Simulation summary

PET-OMat-S (machine-learned potential) predicts that BaRh4SO7 (Cm) (close pair) (remark: doubtful: the cells may differ in a second way, such as a distortion that only some of them made, so their differences needn't come from the stated change) has a binding energy E_b of the defect pair (negative for attraction) of -0.145 eV.

HSE06 gives Co3Ni2ZnSi9 (No. 5) (mid pair) (remark: doubtful: it includes the strain energy of another functional's geometry) a binding energy E_b of the defect pair (negative for attraction) of 0.140 eV.

r2SCAN predicts that V9Zn2Si16 (No. 1) (dopants on nearby sites) (remark: doubtful) has a binding energy E_b of the defect pair (negative for attraction) of 0.136 eV.

HISS predicts that Be6Nb8V (No. 6) (distant pair) (remark: doubtful: it includes the strain energy of another functional's geometry) has a binding energy E_b of the defect pair (negative for attraction) of 0.349 eV.

PBEsol gives Zr8Zn7Cu (Fd-3m) (far pair) (remark: doubtful) a binding energy E_b of the defect pair (negative for attraction) of 0.018 eV.

HSE06 predicts that Sr4Mg2In6Al7Cd (No. 5) (dopants on nearby sites) (remark: doubtful: it includes the strain energy of another functional's geometry) has a binding energy E_b of the defect pair (negative for attraction) of 0.137 eV.

MACE-MPA-0 (machine-learned potential) gives Cu10In5B5As2S18 (No. 1) (distant pair) a binding energy E_b of the defect pair (negative for attraction) of -0.008 eV.

PBEsol gives Ba7ZrCa4Au4 (No. 44) (distant pair) (remark: doubtful) a binding energy E_b of the defect pair (negative for attraction) of -0.153 eV.

HSE06 predicts that Ba7LaBi2Se4 (P1) (middle pair) (remark: doubtful: it includes the strain energy of another functional's geometry) has a binding energy E_b of the defect pair (negative for attraction) of -0.095 eV.

r²SCAN+SOC predicts that PdPt9Al6 (Pm) (far pair) (remark: doubtful: it includes the strain energy of another functional's geometry) has a binding energy E_b of the defect pair (negative for attraction) of -0.022 eV.

LDA gives Sc15Mo3N16F2 (C2) (middle pair) (remark: doubtful: it includes the strain energy of another functional's geometry) a binding energy E_b of the defect pair (negative for attraction) of 0.771 eV.

PET-OMat-S+D3(BJ) (machine-learned potential) predicts that Ga3Al19In2Sb24 (No. 143) (distant pair) has a binding energy E_b of the defect pair (negative for attraction) of -0.004 eV.

PBEsol predicts that Mg3Pb12Te2S10Se3 (P1) (far pair) has a binding energy E_b of the defect pair (negative for attraction) of -0.038 eV.

HSE06 predicts that Mg4Al7Ge (C2) (close pair) (remark: doubtful: it includes the strain energy of another functional's geometry) has a binding energy E_b of the defect pair (negative for attraction) of 0.050 eV.

r2SCAN predicts that Cd9SnSe8 (No. 8) (dopants on nearby sites) has a binding energy E_b of the defect pair (negative for attraction) of -1.626 eV.

HSE06 predicts that Hf7Nb12Mo2W7C21 (No. 1) (dopants on nearby sites) (remark: doubtful: it includes the strain energy of another functional's geometry) has a binding energy E_b of the defect pair (negative for attraction) of 0.044 eV.